Simulation summary

We ran optB88-vdW on rev-vdW-DF2 geometries on an ordered monolayer of the amine C18H39N (R-NH2 → RNH2*, R = octadecyl) on bare tetragonal SrTiO3(001), TiO2-ended (remark: this kind of calculation missed its lab check) and found that its packing density with the lowest energy per molecule (out of 3.3 and 4.95) is 3.30 molecules/nm². When an ordered monolayer of the amine C10H6F17N (R-NH2 → RNH2*, R = 1H,1H,2H,2H-perfluorodecyl) on bare (1̄11)-oriented monoclinic ZrO₂ surface is calculated with optB88-vdW on rev-vdW-DF2 geometries (remark: this kind of calculation missed its lab check), the packing density with the lowest energy per molecule (out of 2.25 and 3.38) is 2.25 molecules/nm².